Calculated properties

NaLiPt4Al8 (space group P-3m1) by DFT (r2SCAN) → total magnetic moment per atom 0.0 μB per atom